DFT results

With r2SCAN, we obtain for monoclinic RuAuTe4 (P2/m) a formation energy of -0.18 eV per atom. Calculations on a B interstitial defect (B(i)) in tetragonal Be3ZnO4 (I-42m) with r2SCAN yield an E_bind (single B interstitial) of -6.09 eV, an effective volume of one added boron atom of 14.0 Å3 and a total magnetic moment of the cell with one extra B atom relative to the pristine cell of 1 μ_B. Calculations on tetragonal InCd2CuS4 (I-42m) with DD-r²SCANH with spin-orbit coupling yield a calculated band gap of 1.59 eV. With r²SCAN+rVV10, we obtain for triclinic Ru4Fe2Y3 (P-1) a bulk modulus B0 of 148 GPa. Calculations on tetragonal Ti15AuPb16O48 (I4mm) with r2SCAN (remark: the magnetic order is undecided) yield a highest magnetic moment on any atom of 0.50 μ_B, a saturation magnetic polarisation Js of 0.01 T and an E(lowest non-FM order) − E(FM) of 0.0 meV per magnetic atom. With HSE06, we obtain for tetragonal TiBaN2 (P4/nmm) a net spin moment of 0.00 μB/atom. Calculations on tetragonal Sn8Zn4Cd3WSb16 (I-4) with r²SCAN+rVV10 yield a volumetric mass density of 5.89 g/cc, a decomposition energy (negative if stable) of 110 meV atom⁻¹ and a cohesive energy of the solid of 2.81 eV per atom. Calculations on trigonal calcium magnesium nitride (P-3m1) with DD-RSH-CAM yield a calculated DD-RSH-CAM Eg(min. direct) − Eg(fundamental) of 0.00 eV. With r²SCAN+U, we obtain for triclinic V2LuO6 (P-1) a volume per atom of 11.7 A^3/atom. Calculations on CdZnS2 (P-4m2) with the study of doping limits (r²SCAN, against HSE06's band edges) yield an n-type pinning energy below the CBM of -0.41 eV, a lowest Fermi level attainable by p-type doping, referenced to the VBM of -0.08 eV and a larger of the n-type and p-type doping limits of -0.08 eV. With r²SCAN+U, we obtain for V3O5 (P-1) a surface V_O formation energy of 3.25 eV. With r²SCAN+D4, we obtain for rhombohedral Sb2TeSe2 (R3m) a net spin moment of 0.00 μB/atom.